Relaxed structures from a DFT study of the reaction Si-O + H2 → Si-H + H-O of one molecule with one Si-O bond in amorphous SiO2 of low density

They can include metastable forms, forms that only their symmetry keeps from distorting, and reference structures, such as a clean host or a free molecule. Many lattices were held, and may come from another functional. Learned potentials proposed many of the starting structures, and made any amorphous part.

A cell of the film after the gas was taken out (72 O and 36 Si atoms), relaxed in r2SCAN+rVV10:
108
Lattice="12.0063 -0.0987 -0.417 -0.0958 12.1549 0.129 -0.4126 0.1279 12.502" pbc="T T T"
O 10.145 1.187 -0.292
O 7.873 2.509 -0.154
Si 7.539 4.068 -0.115
Si 10.764 10.108 0.025
O 11.776 11.381 0.042
O 1.582 7 0.217
O 11.649 8.768 0.198
O 7.838 12.039 0.209
O 8.873 4.927 0.279
O 0.715 1.853 0.42
Si 0.537 3.463 0.427
Si 1.23 8.522 0.636
O 7.189 9.519 0.621
Si 7.084 7.909 0.693
O 6.415 4.306 1.031
O 9.642 10.307 1.175
Si 8.072 10.757 1.183
O 8.473 7.33 1.319
Si 9.072 5.852 1.607
O 5.829 7.513 1.641
O 0.152 3.977 1.892
O 10.623 5.962 2.016
O 1.756 8.68 2.156
Si 6.686 4.459 2.617
O 7.646 11.112 2.715
O 8.174 5.138 2.772
Si -0.063 5.221 2.883
O 1.208 6.213 2.952
Si 5.253 7.016 3.077
O 5.548 5.424 3.226
O 3.67 7.219 3.164
O 6.688 2.991 3.285
Si 2.1 7.537 3.258
O 8.514 1.076 3.932
O 11.709 4.442 3.902
Si 8.286 11.6 4.132
O 5.991 7.849 4.275
O 9.648 10.724 4.325
O 8.615 8.237 4.416
Si 7.487 2.234 4.468
O 11.262 8.577 4.604
O 1.759 8.068 4.746
Si 9.82 9.224 4.933
Si 7.313 7.568 5.162
O 8.285 3.369 5.274
O 7.35 5.952 5.313
O 6.408 1.524 5.444
Si 11.359 5 5.367
O 9.827 5.457 5.437
O 7.399 11.321 5.485
Si 0.508 7.958 5.768
Si 8.398 4.856 5.861
O 0.247 6.397 6.095
Si 6.467 0.104 6.219
O 4.94 11.515 6.227
O 11.571 3.798 6.397
O 9.725 9.313 6.551
O 7.354 8.191 6.678
O 3.218 9.581 7.036
O 2.513 12.137 7.122
O 0.837 8.641 7.201
Si 3.754 11.087 7.216
O 8.189 4.726 7.465
Si 8.77 8.41 7.483
O 6.876 0.427 7.771
O 10.747 1.667 7.812
O 1.307 2.208 7.772
O 9.47 6.972 7.766
Si -0.125 2.926 8.033
Si 2.183 8.847 8.062
Si 1.805 0.728 8.189
Si 8.707 5.785 8.57
O 2.817 7.444 8.58
Si 11.079 0.362 8.736
O 4.367 11.122 8.713
O 0.379 12.02 8.703
O 9.763 11.469 8.841
O 8.621 9.089 8.912
Si 6.909 0.335 9.401
O 2.853 0.882 9.43
O -0.068 3.782 9.393
O 7.551 6.508 9.414
O 1.923 9.736 9.419
O 9.677 4.995 9.558
O 5.005 6.521 9.724
Si 8.837 10.449 9.71
O 7.33 11.002 9.907
Si 11.135 4.585 10.037
Si 3.544 7.102 9.992
Si 3.99 12.07 9.972
O 5.478 0.688 10.112
O 11.396 0.847 10.242
O 7.976 1.281 10.198
Si 6.392 6.312 10.506
O 0.056 5.984 10.72
O 2.706 6.01 10.825
O 3.623 8.453 10.9
Si 2.635 9.738 10.904
O 6.513 4.775 11.017
O 9.559 10.171 11.116
O 3.486 11.095 11.159
O 10.948 3.799 11.437
Si 1.361 5.908 11.686
O 6.49 7.376 11.724
Si 11.239 0.852 11.844
Si 8.169 1.301 11.828
O 1.552 9.636 12.088
O 1.408 4.465 12.438
